Compound, Space group, System, Method, Remark, Surface energy [J/m2]
AgCd₂InS₄, "Cm, No. 8", (010) surface, r²SCAN, -, 0.41
HfTiCu, "P4/nmm, No. 129", (001) surface, r²SCAN, -, 1.90
CrTa₁₁N₁₂, "R32, No. 155", (213̄1) surface, PBEsol, -, 3.21
Zr₂AlC MAX phase, "P6₃/mmc, No. 194", (101̄0) surface, LDA, -, 1.92
Au2TlSb2, C2/m, (310) surface, r2SCAN+rVV10, -, 0.66
Pd₅Te₆, "C2/m, No. 12", (130) surface, r²SCAN, perhaps lowered by a distortion, 0.33
Sr₂Fe₂O₅, "Fmmm, No. 69", (100) surface, r²SCAN, -, 1.00
popovite (Cu₅O₂(AsO₄)₂), -, (101) surface, r2SCAN+U, -, 0.75
KLa20Ag3S32, I-4, (312) surface, r²SCAN, -, 0.67
Ti₂IrB₂, "Pnnm, No. 58", (110) surface, r²SCAN, -, 2.93
Pb3GeTe4, P4/mmm, (001) surface, r2SCAN+rVV10, -, 0.33
Ni2FeO4, Fd-3m, (310) surface, r²SCAN, -, 1.45